compound  case  method  remark  core-level Br 3d5/2 binding-energy shift (relative to Br bonded to Ti in gaseous TiBr4, after adding the adsorbate-free surface's work function) [eV]
O-precovered Ru(0001) (0.25 ML, hcp sites, 2×2)  Br atom (in Br3Ti; bonded to Ti) of reacted TiBr4 (split into Br3Ti (on O and Ru) and Br (on Ru)), areal coverage of 0.99 per square nanometer  PBEsol ΔSCF on r2SCAN+rVV10 geometries  not checked against measurements; other products may be lower  -2.44